Simulation summary

| Crystal | Symmetry | Case | Functional | Remark | Result |
|---|---|---|---|---|---|
| In$_7$AlP$_8$ | F-43m | - | r2SCAN+rVV10 | - | nearest neighbours (Al–P) 2.41 Å; nearest neighbours (In–P) 2.52 Å |
| Ni$_4$Ge$_3$Si | P2$_1$/m | dilute V impurity | r2SCAN | it replaces Ni; with a chemical potential of -0.53 eV for the replaced atom | heat of solution from its element 0.37 eV |